DFT results

Si0.03125Ge0.96875/MgS on Si0.03125Ge0.96875(110) by HSE06+SOC → valence band step from MgS to Si₀.₀₃₁₂₅Ge₀.₉₆₈₇₅ 3.32 eV, computed bandgap of Si₀.₀₃₁₂₅Ge₀.₉₆₈₇₅ 0.745 eV, computed bandgap of MgS 4.55 eV
magnesium zirconium trioxide (R3c) by DFT-r2SCAN → mass density 4.73 g/cm³, ΔE vs. competing phases 48 meV/atom, cohesive energy per atom 6.57 eV atom⁻¹